{"formula": "the reaction Ta(NH2)F* → Ta(HF)(NH)* on N-terminated ε-TaN(10-11)", "xc": "harmonic transition-state theory on RPBE//rev-vdW-DF2", "log10 of the forward rate constant in s⁻¹ at 200 °C": -12.6, "log10 of the forward rate constant in s⁻¹ at 300 °C": -7.9, "log10 of the forward rate constant in s⁻¹ at 400 °C": -4.6, "log10 of the reverse rate constant in s⁻¹ at 300 °C": 10.5}
{"formula": "low-density a-InGaZnO₄ model with ρ = 5.24 g·cm⁻³", "case": "24 Zn atoms, pristine structure from quench run 1", "xc": "DFT (r2SCAN)", "remark": "such values missed their lab check; a learned potential made the glass", "mean absolute ⁶⁷Zn quadrupolar coupling constant C_Q over all sites [MHz]": 26.2, "mean absolute ⁶⁷Zn quadrupolar coupling constant C_Q over the 3 sites coordinated by 3 O atoms [MHz]": 49.7, "mean absolute ⁶⁷Zn quadrupolar coupling constant C_Q over the 19 sites coordinated by 4 O atoms [MHz]": 23.2}
{"formula": "tetragonal SrTiO3", "sg": "I4/mcm", "case": "vacancy of O, charge +2, on the O site with 2 Ti at 1.96 Å and 4 Sr at 2.76 Å, atom: O with 2 Ti at 1.78 to 2.08 Å and 4 Sr at 2.78 to 2.83 Å, 3.9 Å from the defect", "xc": "DFT (r2SCAN)", "net Bader charge on O in the ground state [e]": -1.25, "Bader charge difference Δq of O (defective minus pristine crystal) [e]": 0.06}
{"formula": "TiCl₄ on a Ge(100)-(2×1) slab whose dimers each hold one OH and one H, with all OH on the same side of the row", "case": "non-dissociative adsorption, θ = 0.78 nm⁻²", "xc": "r2SCAN+rVV10", "adsorption-induced deformation energy of the surface [eV]": 0.21, "adsorbate distortion energy [eV]": 0.67, "adsorbate-surface interaction energy E_int at the adsorbed geometry [eV]": -2.08, "adsorption energy contribution from nonlocal vdW correlation [eV]": -0.42, "change in zero-point energy upon adsorption [eV]": 0.02, "top harmonic vibrational wavenumber of the adsorbate [cm-1]": 457}
{"formula": "oxygen vacancy (V_O) close to the interface between amorphous Al₂O₃ and amorphous InGaZnO₄", "case": "z = 1.4 Å into amorphous Al₂O₃, with z = 0 at interface 2", "xc": "hybrid DFT (HSE06)", "remark": "one site in one model; shallow levels aren't counted; a nearby site is lower; a lower state of another sort isn't counted; a lower structure may be missing", "Fermi-level-independent charge state in the band gap of amorphous InGaZnO₄ [e]": 2}
{"formula": "gas-phase dissociation BCl(OiPr)⁻ (in loosely held pieces) → BCl + OiPr⁻", "xc": "ωB97M-V//ωB97X-D3(BJ)", "remark": "not checked against measurements", "0 K dissociation energy [eV]": 3.69}
{"formula": "Br⁻ production by DEA to gas-phase PdOBr with PdO as the neutral fragment", "xc": "r2SCAN-D4//ωB97X-D3(BJ)", "remark": "not checked against measurements", "0 K thermochemical threshold energy [eV]": -0.28}
{"formula": "rutile SnO2", "sg": "P42/mnm", "case": "Al on Sn's site next to a vacancy of O, charge +1", "xc": "DFT (r2SCAN)", "remark": "such values missed their lab check, which had only other elements", "initial-state ΔEB(Sn 3d) w.r.t. perfect crystal (avg. of 2 atoms at r = 3.2 Å from defect center, lower-valued of 2 site types at this r) [eV]": 0.32, "mean Sn 3d BE shift vs. defect-free bulk in the initial-state approximation (2 atoms 3.2 Å from the defect centre, higher-valued of 2 groups at this distance) [eV]": 0.97}